DFT results

HSE predicts that Na2PdBr5 (No. 15) has a computed E_g of 0.00 eV.
r²SCAN predicts that LaCuW2O8 (P-1) has a computed E_g of 1.56 eV.
DD-r2SCANH with spin-orbit coupling predicts that Cs2Mg(TeO3)2 (C2) has a computed E_g of 6.40 eV.
HSE predicts that Li5SbS4 (No. 166) has a computed E_g of 1.79 eV.
r2SCAN+U+rVV10 gives CoICl (No. 24) a computed E_g of 2.47 eV.
r²SCAN gives TaN (No. 140) a computed E_g of 0.00 eV. When TaN (ε, hexagonal B35) is measured, the band gap is 0 eV (a metal, no gap).
an optimally tuned hybrid predicts that KN3 (P3121) has a computed E_g of 8.26 eV.
r²SCAN predicts that LuCo5Pt4 (I4/mmm) has a computed E_g of 0.00 eV.